Simulation summary

| Compound | System | Functional | Remark | Result |
|---|---|---|---|---|
| aqueous reaction between the HF2⁻ anion and Si(OH)3-CH2SiH3 (a cluster analogue of SiC or SiCO) that breaks the Si–C linkage | 2 further explicit waters, etchant at 1 mol/L, associative path | r²SCAN-D4/SMD//B3LYP-D4 | this method missed its lab check | Gibbs energy of the reactant complex relative to the separated reactants (25 °C) 0.6 kJ/mol; Gibbs energy of the first transition state relative to the separated reactants (Si-F forms, 25 °C) 53.1 kJ/mol; Gibbs energy of the intermediate relative to the separated reactants (adduct, 25 °C) 30.5 kJ/mol; Gibbs energy of the second transition state relative to the separated reactants (Si-C breaks and H transfer, 25 °C) 139.4 kJ/mol; Gibbs energy of the product complex relative to the separated reactants (25 °C) -91.0 kJ/mol |
| aqueous cleavage of the Si-Si bond of Si(OSiH3)(SiH3)2-SiH3 (a cluster model of silicon under its native oxide) by HF | 3 further explicit waters, etchant at 1 mol/L, associative path | LC-ωPBE-D3(BJ)/SMD//B3LYP-D4 | this method missed its lab check | Gibbs energy of the reactant complex relative to the separated reactants (25 °C) 29.4 kJ/mol; Gibbs energy of the first transition state relative to the separated reactants (Si-F forms and 2 H transfers, 25 °C) 69.0 kJ/mol; Gibbs energy of the intermediate relative to the separated reactants (adduct, 25 °C) 58.1 kJ/mol; Gibbs energy of the second transition state relative to the separated reactants (Si-Si breaks and 2 H transfers, 25 °C) 111.2 kJ/mol; Gibbs energy of the product complex relative to the separated reactants (25 °C) -58.0 kJ/mol |